Calculations on SnSbTe [#164] with DFT-r2SCAN yield a plasmonic quality −ε1/ε2 at 300 nm of 0.61, a reflectance at 300 nm of 61 %, a transmittance of daylight through a film 10 nm thick of 22 % and a contrast of the reflectance between polarisations at 300 nm of 1 points. Calculations on Sr2Pb [#194] with DFT-r2SCAN yield a plasmonic quality −ε1/ε2 at 300 nm of 0.59, a reflectance at 300 nm of 50 %, a transmittance of daylight through a film 10 nm thick of 20 % and a contrast of the reflectance between polarisations at 300 nm of 9 points.